compound & space group & functional & electron effective mass [electron masses] \\
\hline
Ba$_2$F$_2$Te$_2$Zn & P$\bar{4}$m2, tetragonal & GLLB-SC & 0.30 \\
O$_4$PtSr$_2$ & Cmmm, orthorhombic & DFT (r2SCAN) & 1.71 \\
CdMgS$_3$TeZn$_2$ & Cm, monoclinic & DFT (r2SCAN) & 0.20 \\
BO$_4$Sb & F$\bar{4}$3m, cubic & MS0 & 0.50 \\
CsPS$_2$ & R$\bar{3}$m, rhombohedral & DFT (r2SCAN) & 0.23 \\
BiCuO$_4$ & I$\bar{4}$, tetragonal & DFT (r2SCAN) & 0.57 \\
Ba$_3$O$_{18}$Pb$_3$Sr$_2$Ta$_4$ & P$\bar{6}$, hexagonal & DFT (r2SCAN) & 1.11 \\
InB3N4 & P-4m2 & r2SCAN+D3(BJ) & 0.58 \\